Computed values

1. N₂H₄* decomposition to 2 NH₂* on the (110) surface of molybdenum already carrying 2.3 cyclopentadienyl (Cp) groups per square nanometer, periodic surface cell of 1.75 square nanometres: r²SCAN+rVV10//rev-vdW-DF2 (remark: the same calculation in rev-vdW-DF2 missed its lab check on clean surfaces' barriers; the clean surface's cell may differ in width) coverage-induced shift of the transition-state energy from its clean-surface value, both relative to the gas phase 0.43 eV
2. reaction Rh(acac)(CO)2* → Rh(acac)(CO)* + CO* on Rh(111) precovered with 10.2 O per nm², 1.57 nm² cell, acac: acetylacetonate: optB88-vdW//rev-vdW-DF2 (remark: the same calculation in rev-vdW-DF2 missed its lab check on clean surfaces' barriers; DFT didn't follow the whole path; it binds differently on the clean surface) coverage-induced shift of the transition-state energy from its clean-surface value, both relative to the gas phase 2.05 eV
3. the reaction Si2H6* → SiH3SiH2* + H* on Si-terminated C54-TiSi2(111) precovered with 8.8 Si per nm², 1.36 nm² cell: optB88-vdW//rev-vdW-DF2 (remark: the same calculation in rev-vdW-DF2 missed its lab check on clean surfaces' barriers; it binds differently on the clean surface) coverage-induced shift of the transition-state energy from its clean-surface value, both relative to the gas phase 0.93 eV
4. reaction Ru(tmm)(CO)3* → Ru(tmm)(CO)2* + CO* on Ru(0001) precovered with 3.1 tmm per nm², 1.59 nm² cell, tmm: trimethylenemethane: rev-vdW-DF2 (remark: this method missed its lab check on clean surfaces' barriers; getting through the layer probably has a higher barrier; it binds differently on the clean surface; the clean surface's value is doubtful) coverage-induced shift of the transition-state energy from its clean-surface value, both relative to the gas phase 3.62 eV
5. reaction Ni(CH2CHCH)* → Ni* + CH2CHCH* on Al/Ni-terminated NiAl(110) precovered with 6.4 Al(CH3) per nm², periodic surface cell of 0.94 square nanometres: optB88-vdW//rev-vdW-DF2 (remark: the same calculation in rev-vdW-DF2 missed its lab check on clean surfaces' barriers; the barrier may be far too high, as the path may not begin at the reactant's lowest pose; the saddle has no imaginary mode on a rigid slab; the barrier may be too low, as DFT didn't follow the whole path) coverage-induced shift of the transition-state energy from its clean-surface value, both relative to the gas phase 0.78 eV
6. reaction Ir(EtCp)(cod)* + O* → Ir(cod)* + cyclo[C(CH2CH3)(O)CHCHCHCH]* on Ir(111) precovered with 5.0 O per nm², 1.61 nm² cell, cod: 1,5-cyclooctadiene: optB88-vdW//rev-vdW-DF2 (remark: the same calculation in rev-vdW-DF2 missed its lab check on clean surfaces' barriers; only an estimate, as no saddle converged; the clean surface's cell may differ in width; DFT didn't follow the whole path; the clean surface's value is doubtful) coverage-induced shift of the transition-state energy from its clean-surface value, both relative to the gas phase 1.49 eV
7. the reaction SiHCl3* → SiHCl2* + Cl* on Ni/Si-terminated NiSi(111) precovered with 2.6 Si per nm², 1.16 nm² cell: RPBE//rev-vdW-DF2 (remark: the clean surface was searched harder than the layer) coverage-induced shift of the transition-state energy from its clean-surface value, both relative to the gas phase 0.54 eV
8. the reaction Si2Cl6* → SiCl2SiCl3* + Cl* on Si-terminated CoSi2(111) precovered with 2.7 Co per nm², 1.12 nm² cell: rev-vdW-DF2 (remark: this method missed its lab check on clean surfaces' barriers; DFT didn't follow the whole path; the saddle is mainly another motion than the bond's breaking; it binds differently on the clean surface) coverage-induced shift of the transition-state energy from its clean-surface value, both relative to the gas phase -1.40 eV